The (100) surface of HgSe (space group Pmmn) (8.7 Å film) was studied in PET-OMat-S (machine-learned potential), where its surface energy equals 0.1 J/m².

The (110) surface of Rh4Cu (space group I4/m) (4.2 Å film) was studied in rev-vdW-DF2 (remark: doubtful: it includes the strain energy of another functional's geometry), where its surface energy equals 2.9 J/m².

ScZrTaO6(100) surface (space group P42nm, No. 102) (7.2 Å thick film) was studied in r2SCAN meta-GGA, where its surface energy equals 1.3 J/m².

Pt5P2(001) surface (space group C2/c, No. 15) (11.0 Å thick film) was studied in DFT-LDA (remark: doubtful: it includes the strain energy of another functional's geometry), where its surface energy equals 1.9 J/m².

The (100) surface of HfCu4Zn4 (space group I4/mmm) (8.4 Å film) was studied in rev-vdW-DF2 (remark: doubtful: it includes the strain energy of another functional's geometry), where its surface energy equals 1.6 J/m².

Within PET-MAD-S 1.6 (machine-learned potential), Sc2Ti2CBi2(001) surface (space group I4/mmm, No. 139) (14.9 Å thick film) is found to have a surface energy of 0.5 J/m².

Within PET-OMat-S (machine-learned potential), PtIn5(100) surface (space group P21/m, No. 11) (12.5 Å thick film) is found to have a surface energy of 0.4 J/m².

Co2Ge3O8(100) surface (space group C2/m, No. 12) (14.3 Å thick film) was studied in PET-OMat-S (machine-learned potential), where its surface energy equals 0.5 J/m².